First-principles data

Compound, Case, Method, Electron effective mass m* [m0]
h-BN, "+3% uniaxial strain along [0001], other dimensions held", rev-vdW-DF2, 0.57